{"compound": "•Ga≡As3 defect near the HfO₂/GaAs(110) interface", "system": "1.0 Å into the GaAs from interface 1, the upper (110) face of GaAs against HfO2, total charge +1, reaction: Ga-H + H in a bond of the channel → bare Ga + H2", "method": "HISS", "remark": "one path at one site in one model; the bonds that change differ from those named; not checked against measurements", "initial-state energy relative to an isolated neutral dangling bond, gas-phase H₂ and a hole at the valence-band maximum of GaAs [eV]": -0.96, "transition-state energy relative to an isolated neutral dangling bond, gas-phase H₂ and a hole at the valence-band maximum of GaAs [eV]": -0.22, "energy of the reaction end point, taking the isolated charge-neutral dangling bond plus H₂(g) plus a hole at the GaAs VBM as zero [eV]": -1.13}